Calculated properties

DFT (PBEsol) gives a neutral N-on-Ni antisite defect in NNi2W3 (P4_132, #213) (24-atom cell, chemical potentials of the pure elements) a defect formation enthalpy ΔH_f of 3.42 eV.

r²SCAN+SOC gives a neutral vacant W site in MoSnW (I4/mmm, #139) (30-atom cell, chemical potentials of the pure elements) (remark: doubtful: it includes the strain energy of another functional's geometry) a defect formation enthalpy ΔH_f of 3.73 eV.

BEEF-vdW gives the neutral O interstitial in LaPt4Si4Th (C2/m, #12) (30-atom cell, chemical potentials of the pure elements) (remark: doubtful: it includes the strain energy of another functional's geometry) a defect formation enthalpy ΔH_f of -2.33 eV.

hybrid DFT (HSE06) gives a neutral Nb-on-Hf antisite defect in C4HfNb2V (I4/mmm, #139) (32-atom cell, chemical potentials of the pure elements) (remark: doubtful: it includes the strain energy of another functional's geometry) a defect formation enthalpy ΔH_f of 0.60 eV.

r²SCAN+rVV10 gives a neutral vacant Pd site (site 1 of 2) in Pd3PtSe8 (C2/m, #12) (36-atom cell, chemical potentials of the pure elements) a defect formation enthalpy ΔH_f of 2.19 eV.

PET-MAD-S 1.6 (machine-learned potential) gives a neutral Zn vacancy (5-fold site) in CaCu2Zn2 (I4/mmm) (30-atom cell, from the pure elements) a defect formation enthalpy ΔH_f of 0.92 eV.

hybrid DFT (HSE06) predicts that the neutral O interstitial in C2Mo3W (P2, #3) (24-atom cell, chemical potentials of the pure elements) (remark: doubtful: it includes the strain energy of another functional's geometry) has a defect formation enthalpy ΔH_f of 0.33 eV.

hybrid DFT (HSE06) gives a neutral vacant Al site (next to 6 Al and 6 Zr) in AlC3Ta2Zr2 (P3m1, #156) (48-atom cell, chemical potentials of the pure elements) (remark: doubtful: it includes the strain energy of another functional's geometry) a defect formation enthalpy ΔH_f of 3.46 eV.